Simulation summary

α-cristobalite SiO2(101) with 4.9 single silanols per nm², reaction O-H* + Ge(OEt)4 → O-Ge(OEt)3* + EtOH (first ligand exchange), 1.63 nm² cell
functional: transition-state theory on HSE06-D3(BJ)//r²SCAN+rVV10
remark: r2SCAN+rVV10 missed its lab check on barriers
log10 of the rate constant (s⁻¹) for reaction from the adsorbed state at 100 °C: -0.1
log10 of the rate constant (s⁻¹) for reaction from the adsorbed state at 200 °C: 2.5
log10 of the rate constant (s⁻¹) for reaction from the adsorbed state at 300 °C: 4.1
log10 of the rate constant (s⁻¹) for reaction from the adsorbed state at 400 °C: 5.3

monoclinic HfO2(-111), bare, reaction TiCl4 → TiCl3* + Cl* (dissociative adsorption), 1.31 nm² cell
functional: transition-state theory on RPBE//r²SCAN+rVV10
remark: r2SCAN+rVV10 missed its lab check on barriers
log10 of the rate constant (s⁻¹) for reaction from the adsorbed state at 100 °C: 5.1
log10 of the rate constant (s⁻¹) for reaction from the adsorbed state at 200 °C: 6.6
log10 of the rate constant (s⁻¹) for reaction from the adsorbed state at 300 °C: 7.6
log10 of the rate constant (s⁻¹) for reaction from the adsorbed state at 400 °C: 8.3

β-Si3N4(0001) surface with 6.0 NH2/nm² and 6.0 NH/nm², reaction Ta-N-H* + TaCl5 → Ta-N-TaCl4* + HCl (next cycle's ligand exchange; following N-H* + TaCl5 → N-TaCl4* + HCl and then N-TaCl4* + NH3 → N-TaCl3(NH2)* + HCl and then N-TaCl3(NH2)* + NH3 → N-TaCl2(NH2)2* + HCl and then N-TaCl2(NH2)2* + NH3 → N-TaCl(NH2)3* + HCl and then N-TaCl(NH2)3* + NH3 → N-Ta(NH2)4* + HCl; the grafted Ta is bonded to one NH of the surface), 1.50 nm² cell
functional: transition-state theory on rev-vdW-DF2//r²SCAN+rVV10
remark: r2SCAN+rVV10 missed its lab check on barriers; a lower path may exist; the products lie above the transition state; the saddle may be that of another motion
log10 of the rate constant (s⁻¹) for reaction from the adsorbed state at 100 °C: 6.1
log10 of the rate constant (s⁻¹) for reaction from the adsorbed state at 200 °C: 7.7
log10 of the rate constant (s⁻¹) for reaction from the adsorbed state at 300 °C: 8.7
log10 of the rate constant (s⁻¹) for reaction from the adsorbed state at 400 °C: 9.4

(001)-(2×1) surface of Ge, clean away from the reaction site, reaction AsH2* → AsH* + H* (decomposition of an adsorbed fragment; the group's H moves to a surface Ge atom that is bonded to its site, and its As atom bonds to a surface Ge atom that is bonded to its site) at neighbouring atoms of two dimers in one row (Ge-AsH2 and Ge-H), 2.56 nm² cell
functional: transition-state theory on HSE06-D3(BJ)//r²SCAN+rVV10
remark: r2SCAN+rVV10 missed its lab check on barriers
lg(k/s⁻¹) at 300 °C: 7.3
lg(k/s⁻¹) at 400 °C: 8.0
lg(k/s⁻¹) at 500 °C: 8.6